First-principles data

crystal, space group, case, method, net moment [μB per atom]
(001) VTiO4 surface, #12, t_film = 6.2 Å, AM05, 0.15
Sn3FeSr, #42, -, r2SCAN, 0.34
CrCo5Ga4, P4/mmm, "(110) surface, 8.0 Å film", optPBE-vdW, 0.16
VMg2I6, #162, -, rVV10, 0.33